MgCr2S4 [Fd-3m], at 5 GPa by PBE -> VRH Poisson's ratio 0.376, speed of sound (longitudinal, polycrystalline) 6.455 km s⁻¹, polycrystalline shear wave velocity 2.879 km s⁻¹, θD from elastic constants 369.4 K
Pb4GeSn3 [P2], +2% uniaxial strain along [001] by PBEsol+SOC -> mean density of states in a window of roughly ±0.2 eV centred on EF 0.148 states/eV per atom